DFT results

| Formula | Symmetry | System | Theory | Remark | Surface formation energy [J m⁻²] |
|---|---|---|---|---|---|
| TiPt3Si6 | P3m1 | (11-20) surface, 3.8 Å film | r²SCAN | - | 1.3 |
| NiSi(001) surface | Pmmn, no. 59 | 9.4-Å-thick slab | r²SCAN | - | 2.0 |
| CoCrP2(001) surface | P2_1/m, no. 11 | 17.3-Å-thick slab | HSE06 | doubtful: it includes the strain energy of another functional's geometry | 2.2 |
| AlAsIn2Sb2(100) surface | I-4m2, no. 119 | 4.4-Å-thick slab | MS-B86bl | doubtful: it includes the strain energy of another functional's geometry | 0.4 |
| Cu2RhSe4 | P2/m | (001) surface, 17.1 Å film | PBEsol | - | 0.6 |
| AgAl3(100) surface | P4/nmm, no. 129 | 12.9-Å-thick slab | PET-OMAD-S (machine-learned potential) | - | 1.1 |
| SrVO3 | P21/m | (010) surface, 5.9 Å film | HSE06 | - | 0.7 |
| GeHfNi(110) surface | F-43m, no. 216 | 8.2-Å-thick slab | PBEsol | - | 2.4 |
| BaCa2Sn | Cmcm | (001) surface, 13.5 Å film | PET-OMAD-S (machine-learned potential) | - | 0.5 |
| As2BaCaCd(110) surface | Cmc2_1, no. 36 | 8.6-Å-thick slab | HISS | doubtful: it includes the strain energy of another functional's geometry | 0.9 |
| Co2Ni3Pt2(11-20) surface | R3m, no. 160 | 3.9-Å-thick slab | EAM (force field) | - | 2.5 |
| AlCo2Ir(110) surface | P4/mmm, no. 123 | 3.7-Å-thick slab | HSE06 | doubtful: it includes the strain energy of another functional's geometry | 0.8 |
| Rb2NaRhF6 | Fm-3m | (110) surface, 9.0 Å film | r²SCAN | - | 0.5 |
| Br6Rb2Zr(111) surface | Fm-3m, no. 225 | 18.4-Å-thick slab | HISS | doubtful: it includes the strain energy of another functional's geometry | 0.0 |
| PbClI | P4/nmm | (100) surface, 7.1 Å film | PET-MAD-S 1.6 (machine-learned potential) | - | 0.2 |
| AuNb4(100) surface | C2/m, no. 12 | 6.7-Å-thick slab | PET-MAD-S 1.6 (machine-learned potential) | - | 3.4 |